Task: estimate the DFT (PBEsol) result for Al3SiTa2 (space group Fmmm).
Answer: volume per atom 19.9 Å³ per atom